compound & space group & system & method & remark & result \\
\hline
ordered Hf$_{0.5}$Zr$_{0.5}$O$_2$ & Pc, No. 7 & substitutional Cu on the Hf site (Cu$_{\mathrm{Hf}}$), net spin 3 μB at charge 0 and 2 μB at charge -1 & DFT-HSE06 & the same atoms are lower as another defect; the spin is unsure; such energies were too low in their lab check & vertical emission energy for radiative capture of an electron by the defect in charge state 0 3.41 eV \\
gaseous InMe(tBu)⁺ & - & singlet, cation of: (tert-butyl)(methyl)indium & ωB97X-D3(BJ) & - & Hirshfeld charge on In 0.86 e; Hirshfeld partial charge on the methyl (Me) ligand 0.00 e; Hirshfeld (stockholder) charge of the tertiary butyl group 0.14 e \\
Si$_{0.5}$Ge$_{0.5}$(100)-(2×1) surface, each dimer atom capped by one F & - & etch step (*Si)2(*SiF)GeF → the surface without it + GeF2(g) (GeF2 leaving, with its neighbour's F), at a site where one Ge atom starts bonded to F at 1.74, Si at 2.40, Si at 2.41, Si at 2.46 Å, 1.22 nm² cell & HSE06-D3(BJ)//r2SCAN+rVV10 & r2SCAN+rVV10 missed its lab check on desorption; for the first to leave a perfect terrace; one random arrangement of the alloy; other bonds change too & ΔE$_{rxn}$ including desorption of the products 4.46 eV \\
amorphous HfO$_2$ surface with an OH density of 6.7 nm⁻² & - & reaction O-[C5H13O2Si]* + Hf(NEtMe)4 → O-Hf(NEtMe)3* + [C5H13O2Si]NEtMe* (Hf(NEtMe)4 = tetrakis(ethylmethylamido)hafnium) at a full inhibitor layer of trimethoxy(propyl)silane (bound by Si(nPr)(OMe)3 + H* → SiC5H13O2* + CH4O; 2.5 per nm²), less one molecule per cell,, 1.19 nm² cell, gas at 10 Pa & transition-state theory on optB88-vdW//r2SCAN+rVV10 & not checked against measurements; an unconfirmed saddle; crowded by its periodic images; one patch of a glass that a learned potential made; with estimated vibrations & lg(k/s⁻¹) for the reaction starting from the adsorbed state, 250 °C -7.3 \\
ruthenium monosilicide & Pm$\bar{3}$m, No. 221 & free-standing (100) slab, 0.73 nm thick,, 5 atomic layers, both faces Si-terminated & RPBE on rescaled r2SCAN geometries & this method missed its lab check on elements' work functions & work function 4.99 eV \\
atomic O adsorbed on hydroxylated β-Ga2O3(010), with 5.8 terminal OH and 5.8 bridging OH per nm² & - & coverage 0.73 per nm² & r2SCAN+rVV10 & at best metastable, as a reacted form is lower in r2SCAN+rVV10; a bond of the surface opens & surface deformation energy 3.39 eV; interaction energy of the deformed adsorbate and surface -5.13 eV; nonlocal correlation contribution to the adsorption energy (dispersion) -0.11 eV; ΔZPE of adsorption 0.10 eV; top harmonic vibrational wavenumber of the adsorbate 906 cm^-1 \\
phosphosilicate glass (PSG) with P:Si = 1:8 (Si$_{32}$P$_4$O$_{74}$ model) & - & reaction Si-O + HCl → Si-Cl + H-O of one molecule with one Si-O bond, mean over 3 typical bonds & r2SCAN on r2SCAN+rVV10 geometries & barely checked against measurements; the glass is a bond-switching model; probably about 0.2 eV too low, to judge by coupled cluster on molecules; at some sites a higher saddle may lie on the way & transition state energy E$_{TS}$ (referenced to the free gas and pristine glass) 2.03 eV; activation energy E$_a$ from the lowest-energy pre-reaction state at the bond 1.98 eV \\
•Ga≡N3 defect near the interface of SiO$_2$ on polar-face GaN & - & 0.7 Å into the GaN from interface 1, the Ga face, (0001), of GaN against SiO2, total charge 0, reaction: Ga• + NH3 → Ga-NH2 + H & HISS & one path at one site in one model; the dangling bond's spin starts on another atom; the released atom ends up bonded, not free; not checked against measurements & forward activation energy 1.38 eV; barrier height for the reverse reaction 0.07 eV; ΔE$_{rxn}$ 1.31 eV \\
the reaction SiCl3OC(CH3)(CHC(CH3)(O))* → acac* + SiCl3* on Si-terminated MnP-type RhSi(011) (axes b < a < c) & - & acac: acetylacetonate & harmonic transition-state theory on r2SCAN+rVV10//rev-vdW-DF2 & the same calculation in rev-vdW-DF2 missed its lab check on barriers; a lower, chelated state may have been missed & lg(k$_{fwd}$/s⁻¹) at 200 °C -4.5; lg(k$_{fwd}$/s⁻¹) at 300 °C -1.3; lg(k$_{fwd}$/s⁻¹) at 400 °C 0.9 \\
BaPt5 & P6/mmm & r2SCAN structure & r2SCAN + spin-orbit coupling & - & ρλ along the a axis at constant λ 20.0 ×10⁻¹⁶ Ω m²; ρλ along the c axis at constant λ 12.8 ×10⁻¹⁶ Ω m²; resistivity scaling figure of merit ρλ (constant-λ approximation, from orientation-averaged σ) 16.8 ×10⁻¹⁶ Ω m² \\
gas-phase reaction Zn(dmap)2 + H2O → Zn(OH)(dmap) + Hdmap & - & dmap: 1-dimethylamino-2-propoxo & ωB97M(2)//PBE0-D3(BJ) & not checked against measurements; the saddle lies below the separated products; the reactants first form a complex; the barrier from the reactants' complex may be much higher & H$_{TS}$ − ΣH(separated reactants) at 298 K, one step -25.2 kJ mol⁻¹ \\
the reaction Mo((CH3)3CN)2(N(CH3)2)2(g) + 2/3 Si3H8(g) → MoSi2(s) + (CH3)3CNH2(g) + CH3C(CH2)CH3(g) + 2 CH3NCH2(g) + 19/6 H2(g) + 1/2 N2(g) & - & - & RPBE//rev-vdW-DF2 & this method missed its lab check, putting depositions too far uphill & electronic reaction energy ΔE$_r$ -0.07 eV; reaction free energy at 200 °C with each gas at 1 bar -4.27 eV; reaction free energy at 300 °C with each gas at 1 bar -5.04 eV; reaction free energy at 400 °C with each gas at 1 bar -5.82 eV \\
Bi-doped Si (Fd-3m, 3.12 at.% substitutional Bi, 1.5×10²¹ cm⁻³) & - & periodic array of neutral dopants, at the undoped r2SCAN lattice, no spin-orbit coupling & DFT-r2SCAN & the same calculation in HSE06 missed its lab check & calculated doping-induced band gap change between the host-like band edges -0.113 eV \\
an isolated pair of neutral H and Sn atoms & - & lowest electronic state found, positive if the Sn end is positive & scalar-relativistic r2SCAN & - & dipole moment at R = 0.6 Å -0.11 D; dipole moment at R = 0.7 Å -0.22 D; dipole moment at R = 0.8 Å -0.27 D; dipole moment at R = 0.9 Å -1.63 D; dipole moment at R = 1 Å -1.57 D; dipole moment at R = 1.1 Å -1.42 D \\
near-interface N dangling bond with two Si back bonds for Si$_3$N$_4$ on polar-oriented Al$_{0.25}$Ga$_{0.75}$N & - & 3.3 Å into the amorphous Si3N4 from interface 1, the metal face, (0001), of Al0.25Ga0.75N against Si3N4 & DFT-HSE06 & one site in one model; one charge is only metastable; the glass itself may hold the carrier; this method missed its lab check & ε(+1/0) − E$_{VBM}$, Al$_{0.25}$Ga$_{0.75}$N 0.29 eV; (+1/0) charge transition level below the CBM of Al$_{0.25}$Ga$_{0.75}$N 3.43 eV; +1/0 trap level above the valence band edge of amorphous Si$_3$N$_4$ -0.32 eV; thermodynamic transition level (+1/0), energy below the conduction band minimum of amorphous Si$_3$N$_4$ 4.76 eV \\
clean Ru(0001) vs. methylated amorphous SiO$_2$ as a proxy for SiOCH, with Si-CH$_3$ and OH densities of 2.8 and 1.4 nm⁻² & - & initial uptake of tricarbonyl(trimethylenemethane)ruthenium after the inhibitor iodoethane (100 Pa; a layer with a one-molecule gap in each cell wherever it stays), precursor at 10 Pa & transition-state theory on r2SCAN+rVV10 (no better than guessing on published processes) & this method missed its lab check on sticking probabilities; first steps on ideal surfaces, not a film's selectivity; one patch of a glass that a learned potential made; the slab may have a lower form; this approach missed its lab check on selectivity; uptake on Ru(0001) may be too high; uptake on SiOCH may be too low & orders of magnitude by which uptake on Ru(0001) is faster than on SiOCH at 150 °C 11.0 \\
4H-carborundum & - & N at an interstitial site (N$_{\mathrm{i}}$), 4H polytype, charge 0, Cs symmetry, local vibrational mode: the 3rd highest of 4 & PBEsol at r2SCAN's lattice & - & harmonic vibrational frequency 1018 cm^-1 \\
first transition state in the aqueous cleavage of the Si-N bond of Si(NH2)F2-NH2 (a cluster model of silicon nitride) by F⁻ & - & 3 further explicit waters, etchant at 1 mol/L, associative path; at this point: Si-O forms & B3LYP-D4/C-PCM & - & length of the Si–N bond to the leaving group 1.680 Å; absolute value of the imaginary frequency 115 cm^-1; length of the partially formed Si-O bond 2.889 Å; forming bond–leaving group bond angle 78 degrees \\
zirconium monosilicide & Cmcm, No. 63 & vacancy-mediated Zr self-diffusion jump, 3.38 Å jump with fractional vector -0.5, -0.21, -0.5 & DFT-PBEsol & not checked against measurements & migration energy E$_m$ 3.36 eV \\
gas-phase ion-pair production with cation rearrangement (e⁻ + SnBrI$_2$ → SnI$_2$⁺ + Br⁻ + e⁻) & - & - & PBE0-D3(BJ)//ωB97X-D3(BJ) & not checked against measurements & thermochemical reaction threshold ΔE(0 K) 7.06 eV \\
interstitial P at the Σ7 (321)[-111] symmetric tilt grain boundary in bcc W & - & one P atom per 0.38 nm² of boundary, pulled along its normal at 0 K with the lateral lattice held, 60-site bicrystal 5.5 Å across at its narrowest with boundaries 13 Å apart, strain counted from the clean bicrystal's length, tension positive & RPBE & not fully relaxed & normal traction at 14.25% strain 19.2 GPa; normal traction at 15% strain 16.5 GPa \\
ion-pair production in the gas phase (e + TaCl$_4$(OCH$_2$CF$_3$) → TaCl$_3$(OCH$_2$CF$_3$)⁺ + Cl⁻ + e) & - & - & B2GP-PLYP-D3(BJ)//ωB97X-D3(BJ) & not checked against measurements & thermochemical reaction threshold ΔE(0 K) 7.01 eV \\
amorphous ternary oxide containing gallium and zinc in a mole ratio of 1 to 1 & - & Zn atom (bonded to 4 O at 1.94 to 2.03 Å), defect-free, quenched sample 1 & DFT-r2SCAN & such values missed their lab check; a learned potential made the glass; the sign means little, as η is near 1 & zinc-67 quadrupolar coupling C_Q -17.2 MHz; quadrupolar asymmetry parameter η$_Q$ 0.90 \\
amorphous Al$_2$O$_3$ surface with an OH density of 7.2 nm⁻² & - & reaction [C2H5O]* + Mo(cht)(CO)3 → [C2H5O]Mo(cht)(CO)2* + CO (Mo(cht)(CO)3 = tricarbonyl(cycloheptatriene)molybdenum) at a full inhibitor layer of ethanol (bound by EtOH + OH* → C2H5O* + H2O; 5.4 per nm²), less one molecule per cell,, 1.11 nm² cell, gas at 10 Pa & transition-state theory on ωB97M-V//r2SCAN+rVV10 & not checked against measurements; a spectator ligand has slipped on or left its metal; from a constrained structure, not a true saddle; one patch of a glass that a learned potential made; the slab has a lower form; with estimated vibrations & common logarithm of the net per-site reaction rate in s⁻¹ at 150 °C, competition from other reactions ignored -4.5; common logarithm of the net per-site reaction rate in s⁻¹ at 250 °C, competition from other reactions ignored -4.1; common logarithm of the net per-site reaction rate in s⁻¹ at 350 °C, competition from other reactions ignored -3.8 \\